TiNb2Ru4Al in R-3m, -1% biaxial strain in the (0001) plane | DFT-r2SCAN | average volume per atom 14.7 Å^3/atom